DFT results

SevenNet-l3i5 (machine-learned potential) run on WMoS2Te2 (P3m1), neutral W-on-S antisite (next to 3 Mo), 24-atom cell, from the pure elements (remark: doubtful: it includes the strain energy of another functional's geometry) finished: formation energy = 5.03 eV